Q: What does r2SCAN+rVV10 give for CsMo3Te3 in P63/m?
A: The imaginary dielectric function ε_2 (interband only) at 3 eV is 11 and the imaginary dielectric function ε_2 (interband only) at 5 eV is 9.5.

Q: What does r2SCAN meta-GGA give for SrHfCu4Al2 in P-6m2?
A: The imaginary dielectric function ε_2 (interband only) at 3 eV is 8.8 and the imaginary dielectric function ε_2 (interband only) at 5 eV is 8.0.

Task: estimate the r2SCAN meta-GGA result for Al3Ag5 in No. 1.
Answer: imaginary dielectric function ε_2 (interband only) at 0.5 eV 81, imaginary dielectric function ε_2 (interband only) at 0.75 eV 44, imaginary dielectric function ε_2 (interband only) at 1 eV 35, imaginary dielectric function ε_2 (interband only) at 1.25 eV 31, imaginary dielectric function ε_2 (interband only) at 1.5 eV 28 and imaginary dielectric function ε_2 (interband only) at 2 eV 20

Task: estimate the r2SCAN+rVV10 result for Sn3CaSe4 in No. 65.
Answer: imaginary dielectric function ε_2 (interband only) at 0.5 eV 5.4, imaginary dielectric function ε_2 (interband only) at 0.75 eV 6.0, imaginary dielectric function ε_2 (interband only) at 1 eV 7.4, imaginary dielectric function ε_2 (interband only) at 1.25 eV 9.9, imaginary dielectric function ε_2 (interband only) at 1.5 eV 14 and imaginary dielectric function ε_2 (interband only) at 2 eV 16

Task: estimate the r2SCAN meta-GGA result for VCo2Ge in No. 225.
Answer: imaginary dielectric function ε_2 (interband only) at 0.5 eV 17, imaginary dielectric function ε_2 (interband only) at 0.75 eV 14, imaginary dielectric function ε_2 (interband only) at 1 eV 13, imaginary dielectric function ε_2 (interband only) at 1.25 eV 11, imaginary dielectric function ε_2 (interband only) at 1.5 eV 11 and imaginary dielectric function ε_2 (interband only) at 2 eV 13

Q: What does r2SCAN meta-GGA give for CaOs4Si2 in Cmmm?
A: The imaginary dielectric function ε_2 (interband only) at 3 eV is 29 and the imaginary dielectric function ε_2 (interband only) at 5 eV is 12.

Task: estimate the r2SCAN meta-GGA result for Al9Rh2Sc3 in No. 71.
Answer: imaginary dielectric function ε_2 (interband only) at 0.5 eV 32, imaginary dielectric function ε_2 (interband only) at 0.75 eV 39, imaginary dielectric function ε_2 (interband only) at 1 eV 35, imaginary dielectric function ε_2 (interband only) at 1.25 eV 37, imaginary dielectric function ε_2 (interband only) at 1.5 eV 33 and imaginary dielectric function ε_2 (interband only) at 2 eV 22

Task: estimate the r2SCAN meta-GGA result for Ti4GeC3 MAX phase.
Answer: imaginary dielectric function ε_2 (interband only) at 3 eV 15 and imaginary dielectric function ε_2 (interband only) at 5 eV 11